Calculated properties

- bare TiN(100) versus amorphous SiO2 with 4.1 OH per nm², initial uptake of HfCl4 after the inhibitor 3-hexyne (100 Pa; a layer with a one-molecule gap in each cell wherever it stays), precursor at 10 Pa: transition-state theory on r2SCAN+rVV10 (no better than guessing on published processes) (remark: this method missed its lab check on sticking probabilities; first steps on ideal surfaces, not a film's selectivity; one patch of a glass that a learned potential made; the limits are for a further step that takes 1 s or no time; the slab has a lower form; this approach missed its lab check on selectivity; uptake on TiN(100) may be too high) lower limit of the base-10 logarithm of the rate of uptake on TiN(100) relative to that on SiO2 at 350 °C -7.7, upper-bound log10 uptake-rate ratio TiN(100)/SiO2 at 350 °C 0.0